| Compound | Case | Theory | Remark | Result |
|---|---|---|---|---|
| hydroxylated m-HfO2(-111) with terminal and bridging OH coverages of 2.3 and 2.3 nm⁻² | W atom (bonded to 6 Cl, and to O of the surface) of intact adsorbed WCl6, coverage 0.76 per nm² | r2SCAN ΔSCF on r2SCAN+rVV10 geometries | not checked against measurements; at best metastable, as a reacted form is lower; a bond of the surface opens; less sure, as electrons probably drifted into a level that the hole pulls down; less sure for a transition metal in a compound | W 4f7/2 core-level shift with respect to W bound to 6 Cl atoms in gaseous WCl6 -2.11 eV; W 4f7/2 BE shift due to final-state effects, referenced to W with 6 bonded Cl neighbors in WCl6 vapor -1.40 eV |
| uncovered (110) face of tungsten | W atom (in ClOW; bonded to O and Cl, and to 3 W of the surface) of reacted WOCl4 (split into ClOW (on W) and 3 × Cl (on W)), coverage 0.88 per nm² | PBEsol ΔSCF on r2SCAN+rVV10 geometries | not checked against measurements; other products may be lower; less sure for a transition metal in a compound | EB(W 4f7/2) + φ(adsorbate-free surface) − EB(W 4f7/2 of gaseous WOCl4, site bonded to O and 4 Cl) -6.00 eV |
| hydroxylated α-Al2O3(0001) surface with 15.3 bridging OH groups per nm² | W atom (in Cl4W; bonded to 4 Cl, and to O of the surface) of the adsorbed product of the step O-H* + WCl5 → O-WCl4* + HCl, coverage 0.73 per nm² | PBEsol ΔSCF on r2SCAN+rVV10 geometries | not checked against measurements; the product may have lower forms; less sure, as electrons probably drifted into a level that the hole pulls down; about the mean of a spin-split line; less sure for a transition metal in a compound | W 4f7/2 core-level shift with respect to W bound to 6 F atoms in gaseous WF6 -6.41 eV |